[DFT (LDA)] ReMo₂WB₈ (Pm) (remark: doubtful: it includes the strain energy of another functional's geometry): energy relative to the composition-weighted average of MoWB₄ and ReMoB₄ in their R3m forms = -6.265 meV per atom